Relaxed structures from a DFT study of F on N's site at the threading mixed (a+c) dislocation in GaN (P63mc)

They can include metastable forms and reference structures, such as a clean host or a free molecule. Learned potentials proposed many of the starting structures, and made any amorphous part.

The defect in the dipole's cell (FGa336N335, charge +1, net moment 1 μB), relaxed in r2SCAN:
672
Lattice="19.2073 -19.3712 2.4399 18.9034 19.3712 -3.2153 0 0 10.3674" pbc="T T T"
N 13.745 12.059 -2.01
N 21.733 9.208 -1.772
N 16.994 11.98 -1.797
N 23.365 11.988 -1.787
N 20.205 11.974 -1.726
N 15.537 14.823 -1.686
N 18.781 14.755 -1.601
N 21.962 14.755 -1.611
Ga 28.052 7.443 -1.54
Ga 13.705 10.138 -1.469
Ga 26.468 10.158 -1.387
N 20.661 17.531 -1.399
N 17.482 17.561 -1.387
Ga 15.314 7.274 -1.348
Ga 26.624 4.713 -1.172
Ga 24.926 7.42 -1.224
Ga 16.927 10.1 -1.224
Ga 23.323 10.152 -1.18
Ga 15.392 12.926 -1.201
Ga 24.965 12.911 -1.183
Ga 18.566 7.338 -1.128
Ga 21.772 7.382 -1.092
Ga 20.144 10.122 -1.127
Ga 18.62 12.886 -1.073
Ga 21.811 12.9 -1.067
Ga 23.509 4.648 -0.973
Ga 28.599 2.077 -0.853
Ga 20.336 4.607 -0.929
Ga 17.224 15.691 -0.92
Ga 20.411 15.668 -0.898
Ga 25.44 1.924 -0.763
Ga 22.284 1.869 -0.677
Ga 19.118 18.447 -0.676
Ga 35.362 0.96 -0.613
Ga 32.223 1.219 -0.626
Ga 19.13 1.821 -0.649
N 32.575 4.765 -0.419
N 7.098 4.648 -0.271
Ga 12.854 0.535 -0.133
Ga 34.176 3.765 -0.137
N 10.372 4.58 -0.096
Ga 9.895 0.841 0.035
Ga 6.752 0.913 0.049
N 8.88 7.409 -0.045
Ga 3.593 0.919 0.066
Ga 29.422 -3.548 0.155
N 29.554 4.804 0.215
N 10.547 10.235 0.152
N 31.306 -4.398 0.31
Ga 16.782 -3.806 0.29
Ga 5.462 3.697 0.271
Ga 8.67 3.665 0.342
N 12.135 7.325 0.257
N 13.743 4.399 0.427
N 27.988 7.471 0.399
Ga 7.225 6.474 0.462
N 13.755 10.156 0.496
Ga 11.941 3.571 0.571
N 15.347 7.268 0.622
N 26.421 10.182 0.556
N 12.208 -4.78 0.708
Ga 31.191 4.098 0.666
Ga 10.441 6.413 0.664
N 24.9 7.418 0.721
N 16.946 10.106 0.74
Ga 15.4 -6.598 0.808
N 26.593 4.697 0.768
Ga 29.614 6.61 0.845
N 18.58 7.321 0.834
N 20.138 10.127 0.829
N 23.297 10.164 0.769
N 15.426 12.95 0.761
N 24.917 12.945 0.765
Ga 31.299 -6.306 0.915
N 17.13 4.496 0.924
N 21.768 7.373 0.86
Ga 12.102 9.199 0.924
N 18.613 12.907 0.885
N 21.781 12.925 0.885
N 20.359 4.577 1.029
N 23.512 4.631 0.976
Ga 13.689 6.281 1.049
Ga 28.032 9.273 1.036
N 17.216 15.721 1.032
N 33.495 -1.682 1.066
N 28.645 2.023 1.093
N 20.377 15.702 1.054
N 7.57 -7.393 1.226
Ga 13.849 -4.069 1.166
N 25.452 1.909 1.19
Ga 15.313 9.147 1.241
Ga 13.76 12.012 1.191
Ga 12.286 -6.591 1.315
N 9.241 -4.671 1.259
N 30.292 -0.506 1.311
N 35.378 1.011 1.345
N 32.259 1.312 1.31
N 16.003 1.64 1.337
N 19.154 1.778 1.309
N 22.308 1.839 1.279
Ga 28.195 3.851 1.349
Ga 26.511 6.538 1.28
Ga 24.897 9.248 1.328
N 19.077 18.488 1.277
Ga 33.203 -3.545 1.428
N 27.227 -0.75 1.434
Ga 16.971 6.385 1.417
Ga 18.542 9.183 1.432
Ga 16.99 11.957 1.422
Ga 23.37 11.986 1.448
Ga 10.706 -9.248 1.476
N 6.186 -4.612 1.5
Ga 20.203 6.443 1.544
Ga 23.379 6.484 1.497
Ga 21.741 9.219 1.459
Ga 20.199 11.965 1.501
Ga 15.58 14.777 1.534
N 11.21 -1.988 1.554
N 21.043 -0.962 1.615
N 24.177 -0.907 1.552
Ga 15.588 3.513 1.572
Ga 25.123 3.758 1.631
Ga 18.779 14.734 1.621
Ga 21.951 14.741 1.619
N 8.076 -1.851 1.685
N 14.759 -1.367 1.686
N 17.883 -1.058 1.695
Ga 18.804 3.648 1.727
Ga 21.99 3.701 1.736
Ga 9.182 -6.509 1.768
Ga 10.843 -3.827 1.839
N 26.046 -3.646 1.849
N 4.921 -1.834 1.774
Ga 35.168 -0.864 1.795
N 12.833 0.569 1.796
N 34.151 3.849 1.796
Ga 17.474 17.53 1.838
Ga 20.641 17.51 1.828
N 22.954 -3.707 1.88
Ga 32.091 -0.599 1.876
Ga 27.101 1.11 1.894
N 19.838 -3.753 1.98
N 29.036 -3.373 2.007
N 3.616 0.942 2.021
N 6.775 0.941 2.003
N 9.908 0.884 1.986
Ga 20.783 0.913 2.039
Ga 23.936 0.968 1.98
Ga 30.384 1.525 1.971
N 23.085 -14.726 2.127
N 24.805 -6.461 2.129
Ga 7.79 -3.71 2.134
Ga 28.876 -1.454 2.102
Ga 17.656 0.829 2.081
Ga 33.87 1.996 2.12
N 19.913 -14.73 2.19
N 23.274 -9.234 2.241
N 21.614 -6.496 2.153
N 16.757 -3.888 2.226
Ga 14.654 0.575 2.237
N 5.488 3.723 2.229
N 21.64 -11.988 2.26
N 24.84 -11.969 2.251
N 20.096 -9.259 2.336
N 26.494 -9.202 2.315
N 18.47 -6.549 2.343
N 28.041 -6.416 2.276
Ga 4.666 -3.693 2.269
Ga 22.662 -1.834 2.321
Ga 25.798 -1.756 2.265
N 8.701 3.703 2.305
N 16.79 -14.675 2.371
N 18.482 -11.983 2.415
Ga 19.524 -1.887 2.402
Ga 12.882 -1.404 2.394
Ga 9.72 -1.003 2.384
N 7.25 6.497 2.422
Ga 19.635 -18.456 2.546
Ga 16.378 -2.042 2.51
Ga 3.377 -0.924 2.51
Ga 6.543 -0.93 2.46
N 11.973 3.6 2.529
N 31.065 3.749 2.475
N 16.942 -9.27 2.594
Ga 21.439 -4.631 2.645
Ga 24.547 -4.588 2.603
Ga 27.618 -4.549 2.565
N 10.476 6.434 2.63
Ga 21.492 -15.687 2.729
N 15.343 -11.951 2.725
N 15.343 -6.57 2.747
Ga 11.572 1.7 2.717
Ga 2.068 1.845 2.747
Ga 8.399 1.82 2.733
Ga 5.233 1.852 2.722
Ga 18.351 -15.686 2.836
Ga 23.226 -7.381 2.81
Ga 18.366 -4.695 2.827
Ga 32.681 4.667 2.834
N 29.555 6.538 2.782
Ga 20.072 -12.928 2.932
Ga 23.234 -12.91 2.851
Ga 21.7 -10.162 2.921
Ga 24.879 -10.13 2.904
Ga 20.082 -7.423 2.921
Ga 26.431 -7.34 2.88
N 31.421 -6.274 2.888
N 12.134 9.196 2.897
N 13.796 -9.25 2.985
N 13.729 -3.782 2.983
Ga 7.115 4.619 2.95
N 13.745 6.292 3.027
N 27.984 9.24 2.977
Ga 18.556 -10.176 3.097
Ga 28.1 -10.102 3.055
Ga 10.372 4.532 3.116
Ga 16.947 -12.9 3.158
N 12.214 -11.903 3.167
Ga 16.968 -7.454 3.209
Ga 29.726 -7.246 3.214
N 26.458 6.488 3.223
Ga 8.865 7.388 3.169
N 15.351 9.134 3.211
N 13.809 11.981 3.162
N 12.224 -6.533 3.254
Ga 15.313 -4.732 3.306
N 28.101 3.747 3.29
N 24.871 9.228 3.273
Ga 15.42 -10.156 3.422
N 10.649 -9.212 3.417
N 33.242 -3.547 3.366
N 16.999 6.363 3.382
N 23.349 6.449 3.447
N 18.558 9.177 3.392
N 21.736 9.207 3.411
Ga 10.508 10.209 3.352
N 17.018 11.963 3.387
N 23.369 11.988 3.397
N 15.541 3.516 3.517
Ga 29.699 4.747 3.46
N 20.196 6.418 3.5
Ga 12.091 7.29 3.464
N 20.215 11.969 3.457
N 15.646 14.804 3.495
Ga 13.84 -12.813 3.561
Ga 13.846 -7.455 3.647
N 25.065 3.698 3.578
Ga 28.052 7.448 3.643
N 18.816 14.75 3.58
N 21.974 14.754 3.571
N 9.121 -6.466 3.711
N 35.14 -0.829 3.745
N 18.771 3.614 3.686
N 21.947 3.656 3.69
Ga 13.768 4.408 3.657
Ga 13.73 10.104 3.704
Ga 12.277 -10.114 3.842
N 10.746 -3.741 3.773
N 32.1 -0.604 3.808
Ga 15.322 7.261 3.834
Ga 26.469 10.16 3.797
N 20.669 17.531 3.784
N 17.5 17.557 3.797
Ga 31.636 -4.501 3.895
N 23.887 0.91 3.937
N 27.058 1.031 3.857
N 30.316 1.371 3.911
Ga 12.358 -4.733 3.955
N 28.877 -1.52 4.035
N 17.612 0.785 4.03
N 20.738 0.86 3.992
Ga 26.623 4.719 4.011
Ga 24.925 7.422 3.96
Ga 16.936 10.09 3.959
Ga 23.324 10.153 4.004
Ga 15.42 12.915 3.966
Ga 24.967 12.912 4
Ga 10.722 -7.422 4.11
N 7.722 -3.659 4.079
Ga 29.379 -3.384 4.078
N 33.862 2.072 4.07
Ga 17.09 4.542 4.139
Ga 18.569 7.334 4.056
Ga 21.772 7.382 4.091
Ga 20.148 10.12 4.056
Ga 18.632 12.883 4.107
Ga 21.816 12.9 4.116
N 4.613 -3.652 4.219
N 25.782 -1.82 4.222
N 14.617 0.545 4.169
Ga 23.507 4.653 4.212
N 22.628 -1.889 4.275
Ga 33.501 -1.739 4.293
N 12.828 -1.329 4.33
N 9.66 -0.949 4.343
Ga 28.601 2.094 4.323
Ga 20.337 4.607 4.255
Ga 17.261 15.68 4.255
Ga 20.426 15.666 4.284
N 19.481 -1.944 4.356
N 6.485 -0.881 4.415
Ga 25.431 1.943 4.424
N 19.654 -18.428 4.501
Ga 7.597 -7.39 4.467
Ga 9.272 -4.696 4.503
N 16.38 -2.122 4.46
N 3.326 -0.882 4.463
Ga 32.225 1.241 4.548
Ga 19.13 1.821 4.535
Ga 22.282 1.871 4.508
Ga 19.125 18.446 4.506
N 21.413 -4.671 4.596
N 24.596 -4.609 4.561
N 27.826 -4.498 4.553
Ga 30.318 -0.496 4.615
Ga 35.365 0.962 4.573
Ga 15.982 1.712 4.561
N 21.511 -15.663 4.683
Ga 6.183 -4.626 4.737
Ga 27.271 -0.732 4.716
N 11.509 1.787 4.675
N 2.019 1.885 4.7
N 5.189 1.894 4.676
N 8.36 1.87 4.689
N 18.356 -15.654 4.786
N 23.248 -12.889 4.805
N 23.222 -7.388 4.765
N 26.477 -7.314 4.844
N 18.297 -4.753 4.77
Ga 11.158 -2.076 4.788
Ga 21.026 -0.923 4.844
Ga 24.169 -0.872 4.781
N 32.585 4.774 4.767
N 20.067 -12.909 4.881
N 21.692 -10.156 4.872
N 24.899 -10.112 4.862
N 20.044 -7.441 4.868
Ga 8.046 -1.884 4.912
Ga 14.732 -1.288 4.925
Ga 17.866 -0.998 4.918
N 7.098 4.647 4.912
N 18.524 -10.174 5.041
N 28.132 -10.096 5.021
Ga 4.896 -1.855 5.003
Ga 34.182 3.769 5.048
N 16.918 -12.876 5.1
Ga 22.967 -3.671 5.113
Ga 26.17 -3.602 5.091
Ga 12.854 0.535 5.051
N 10.371 4.578 5.087
N 8.879 7.405 5.138
N 16.902 -7.485 5.151
N 29.771 -7.25 5.191
N 15.198 -4.824 5.242
Ga 19.837 -3.714 5.215
Ga 9.895 0.841 5.218
Ga 3.592 0.919 5.25
Ga 6.751 0.913 5.232
Ga 18.117 -17.515 5.256
Ga 24.8 -6.423 5.347
N 10.546 10.22 5.328
Ga 19.967 -14.763 5.424
Ga 23.122 -14.751 5.356
N 15.365 -10.175 5.363
Ga 21.618 -6.467 5.384
N 29.553 4.803 5.401
N 12.135 7.318 5.44
N 13.771 -12.861 5.501
Ga 21.671 -11.996 5.493
Ga 24.852 -11.972 5.477
Ga 23.282 -9.216 5.47
Ga 26.492 -9.175 5.533
Ga 28.064 -6.302 5.481
Ga 16.783 -3.805 5.474
Ga 5.462 3.697 5.455
Ga 8.669 3.664 5.526
Ga 16.867 -14.72 5.612
Ga 20.124 -9.248 5.573
N 13.772 -7.491 5.587
Ga 18.493 -6.52 5.583
N 13.744 4.396 5.611
Ga 7.224 6.472 5.645
N 27.988 7.47 5.584
Ga 18.534 -11.998 5.654
N 13.766 10.121 5.681
N 26.421 10.181 5.741
N 12.214 -10.146 5.781
Ga 16.99 -9.279 5.836
N 31.801 -4.567 5.772
Ga 11.941 3.569 5.754
Ga 31.193 4.104 5.835
Ga 10.44 6.409 5.847
N 15.352 7.257 5.807
N 12.209 -4.779 5.892
N 24.902 7.415 5.905
N 16.948 10.099 5.925
N 15.426 12.936 5.943
N 24.918 12.945 5.948
Ga 15.409 -11.987 5.967
N 10.656 -7.444 6.048
Ga 15.402 -6.597 5.992
N 26.598 4.687 5.954
Ga 29.613 6.609 6.029
N 18.583 7.317 6.018
N 21.772 7.369 6.045
N 20.14 10.125 6.013
N 23.298 10.162 5.953
Ga 31.407 -6.384 6.112
N 17.133 4.492 6.108
Ga 12.1 9.187 6.107
N 18.616 12.905 6.068
N 21.782 12.924 6.069
Ga 13.854 -9.279 6.229
N 20.363 4.574 6.214
N 23.521 4.622 6.163
Ga 13.69 6.276 6.233
Ga 28.032 9.272 6.22
N 17.234 15.718 6.219
N 20.382 15.702 6.239
Ga 13.85 -4.067 6.35
N 33.527 -1.708 6.25
N 28.667 2 6.278
Ga 12.284 -11.94 6.41
N 7.571 -7.392 6.409
N 9.243 -4.671 6.442
N 25.478 1.884 6.382
Ga 15.321 9.131 6.429
Ga 13.792 11.945 6.392
Ga 12.287 -6.59 6.498
N 30.319 -0.625 6.519
N 35.38 1.003 6.531
N 32.254 1.28 6.491
N 16.005 1.639 6.521
N 19.159 1.776 6.493
N 22.318 1.833 6.464
Ga 28.198 3.834 6.534
Ga 26.513 6.531 6.464
Ga 24.898 9.245 6.511
N 19.08 18.488 6.461
Ga 33.275 -3.604 6.575
Ga 16.974 6.38 6.603
Ga 18.545 9.18 6.616
Ga 21.743 9.216 6.643
Ga 16.997 11.949 6.604
Ga 23.371 11.985 6.631
Ga 10.706 -9.246 6.659
N 6.191 -4.612 6.683
N 11.211 -1.988 6.738
N 24.2 -0.92 6.735
N 27.304 -0.825 6.668
Ga 20.206 6.44 6.728
Ga 23.383 6.478 6.682
Ga 20.202 11.962 6.684
Ga 15.623 14.765 6.718
N 21.054 -0.965 6.8
Ga 15.589 3.511 6.756
Ga 25.133 3.743 6.818
Ga 18.79 14.73 6.808
Ga 21.954 14.74 6.804
N 8.078 -1.85 6.869
N 14.761 -1.367 6.87
N 17.888 -1.059 6.879
Ga 18.807 3.646 6.912
Ga 21.995 3.697 6.92
Ga 9.183 -6.508 6.951
Ga 10.845 -3.826 7.022
N 4.925 -1.833 6.957
Ga 35.177 -0.878 6.972
N 12.834 0.569 6.98
N 34.147 3.836 6.982
Ga 17.48 17.531 7.022
Ga 20.643 17.51 7.013
N 22.988 -3.708 7.067
N 26.17 -3.672 7.067
F 29.091 -3.495 7.112
Ga 32.116 -0.636 7.054
Ga 27.138 1.073 7.086
N 18.068 -17.468 7.209
N 19.852 -3.753 7.164
N 3.618 0.942 7.205
N 6.776 0.941 7.186
N 9.909 0.884 7.17
Ga 20.79 0.91 7.223
Ga 23.949 0.958 7.165
Ga 30.415 1.574 7.177
N 23.086 -14.725 7.311
N 21.621 -6.494 7.336
N 24.815 -6.463 7.307
Ga 7.792 -3.71 7.318
Ga 17.659 0.828 7.265
Ga 33.867 1.98 7.302
N 19.915 -14.729 7.373
N 21.641 -11.986 7.444
N 24.843 -11.966 7.435
N 23.277 -9.23 7.424
N 16.763 -3.888 7.409
Ga 28.953 -1.546 7.37
Ga 14.655 0.575 7.421
N 5.487 3.722 7.412
N 20.099 -9.257 7.52
N 26.504 -9.196 7.495
N 18.474 -6.548 7.526
N 28.079 -6.375 7.467
Ga 4.672 -3.693 7.453
Ga 22.676 -1.836 7.507
Ga 25.817 -1.779 7.452
N 8.701 3.703 7.488
N 16.795 -14.671 7.555
N 18.484 -11.98 7.599
Ga 19.531 -1.888 7.586
Ga 12.883 -1.403 7.578
Ga 9.721 -1.003 7.568
Ga 6.545 -0.93 7.643
N 31.059 3.719 7.644
N 7.248 6.494 7.606
Ga 19.635 -18.456 7.729
Ga 16.382 -2.042 7.694
Ga 3.381 -0.924 7.693
N 11.973 3.601 7.713
N 16.944 -9.268 7.778
Ga 21.458 -4.63 7.827
Ga 24.593 -4.589 7.772
N 10.476 6.435 7.814
Ga 21.493 -15.687 7.913
N 15.346 -11.947 7.909
N 15.345 -6.569 7.93
Ga 27.699 -4.556 7.927
Ga 11.573 1.7 7.901
Ga 2.069 1.844 7.931
Ga 8.4 1.82 7.917
Ga 5.233 1.852 7.906
Ga 18.353 -15.685 8.02
Ga 23.236 -12.909 8.034
Ga 23.233 -7.378 7.993
Ga 26.441 -7.333 8.041
Ga 18.374 -4.694 8.009
Ga 32.676 4.652 8.016
N 29.555 6.527 7.966
Ga 20.073 -12.926 8.116
Ga 21.702 -10.16 8.104
Ga 24.883 -10.125 8.084
Ga 20.086 -7.42 8.104
N 31.435 -6.394 8.083
Ga 7.115 4.617 8.135
N 12.13 9.201 8.08
Ga 28.1 -10.111 8.238
N 13.797 -9.249 8.169
N 13.731 -3.782 8.167
N 13.744 6.296 8.211
N 27.984 9.236 8.16
Ga 16.949 -12.898 8.342
Ga 18.558 -10.174 8.28
Ga 10.372 4.532 8.3
N 12.215 -11.903 8.351
Ga 16.97 -7.452 8.392
Ga 29.711 -7.283 8.403
N 12.225 -6.532 8.437
N 26.458 6.482 8.407
Ga 8.862 7.382 8.355
N 15.332 9.16 8.399
Ga 15.316 -4.731 8.489
N 33.293 -3.566 8.544
N 28.1 3.73 8.476
N 24.87 9.227 8.457
Ga 10.501 10.194 8.546
Ga 15.422 -10.154 8.606
N 10.649 -9.213 8.6
Ga 29.696 4.737 8.645
N 16.993 6.372 8.567
N 23.349 6.445 8.631
Ga 12.092 7.293 8.65
N 18.551 9.184 8.576
Ga 13.843 -12.807 8.747
N 15.541 3.517 8.7
N 20.194 6.42 8.684
Ga 13.847 -7.454 8.831
N 25.069 3.684 8.762
Ga 13.769 4.411 8.842
N 9.121 -6.466 8.894
Ga 31.839 -4.705 8.902
N 35.143 -0.837 8.927
N 18.769 3.616 8.87
N 21.947 3.654 8.873
Ga 12.277 -10.114 9.026
N 10.747 -3.741 8.957
N 32.111 -0.622 8.989
N 27.077 0.988 9.037
Ga 12.359 -4.733 9.138
N 23.89 0.901 9.12
N 30.303 1.33 9.087
N 17.612 0.785 9.214
N 20.739 0.859 9.176
Ga 10.723 -7.422 9.293
N 7.723 -3.659 9.263
N 28.955 -1.782 9.311
N 33.855 2.062 9.251
Ga 17.088 4.546 9.322
N 4.615 -3.652 9.403
N 25.782 -1.843 9.399
N 14.617 0.546 9.353
N 19.481 -1.945 9.539
N 22.63 -1.893 9.459
Ga 33.511 -1.748 9.478
N 12.828 -1.328 9.513
N 9.661 -0.949 9.527
N 16.379 -2.123 9.643
N 3.328 -0.882 9.647
N 6.486 -0.881 9.599
N 19.656 -18.428 9.685
Ga 7.597 -7.391 9.651
Ga 9.273 -4.696 9.687
N 24.586 -4.63 9.726
Ga 15.983 1.712 9.744
N 21.409 -4.675 9.777
Ga 30.318 -0.544 9.764
N 21.51 -15.664 9.866
N 23.212 -7.395 9.949
Ga 6.184 -4.626 9.921
N 27.863 -4.548 9.854
Ga 27.306 -0.791 9.875
N 11.51 1.788 9.858
N 2.019 1.885 9.884
N 5.189 1.894 9.86
N 8.361 1.871 9.873
N 18.354 -15.656 9.97
N 23.245 -12.893 9.988
N 24.889 -10.123 10.042
N 26.443 -7.346 10.007
N 18.295 -4.755 9.953
Ga 11.158 -2.076 9.972
Ga 21.027 -0.925 10.027
Ga 24.174 -0.877 9.969
N 20.064 -12.912 10.065
N 21.688 -10.159 10.055
N 20.039 -7.443 10.052
Ga 8.046 -1.884 10.096
Ga 14.731 -1.288 10.109
Ga 17.866 -0.998 10.101
N 18.521 -10.177 10.225
N 28.125 -10.104 10.205
Ga 4.897 -1.855 10.187
N 16.915 -12.881 10.284
N 16.899 -7.487 10.335
Ga 22.961 -3.677 10.294
Ga 26.124 -3.609 10.281
Ga 18.116 -17.518 10.439
N 29.735 -7.282 10.37
N 15.196 -4.825 10.425
Ga 19.834 -3.715 10.398
Ga 23.12 -14.753 10.54
N 15.362 -10.18 10.547
Ga 24.786 -6.434 10.536
Ga 19.965 -14.764 10.608
Ga 21.612 -6.47 10.568
N 13.766 -12.873 10.686
Ga 21.668 -11.998 10.677
Ga 24.848 -11.979 10.661
Ga 23.276 -9.222 10.654
Ga 26.476 -9.196 10.719
Ga 28.016 -6.41 10.689
Ga 16.864 -14.726 10.796
Ga 18.531 -12.001 10.838
Ga 20.12 -9.25 10.757
N 13.771 -7.493 10.771
Ga 18.49 -6.521 10.767
N 12.213 -10.151 10.965
Ga 16.987 -9.282 11.02
Ga 15.405 -11.993 11.151
N 10.655 -7.446 11.232
Ga 13.852 -9.281 11.413
Ga 12.283 -11.945 11.594
N 18.066 -17.47 12.392
